Simulation summary

Experiment gives LaCo5P3 (Cmcm) a density of 7.22 g/cm³ (X-ray density, X-ray diffraction). With DFT (r2SCAN), we obtain for LaCo5P3 [Cmcm] a modulus of rigidity (G) of 94.6 GPa, a Young modulus of 241 GPa, a Poisson's ratio (μ) of 0.27, a ρ of 7.42 g/cc, a bulk modulus −V(∂P/∂V) of 175 GPa and a universal elastic anisotropy index of 0.46.
With DFT (r2SCAN), we obtain for HoRh3C [Pm-3m] a stiffness coefficient c11 of 337 GPa, a stiffness coefficient c12 of 159 GPa and a stiffness coefficient c44 of 82.5 GPa.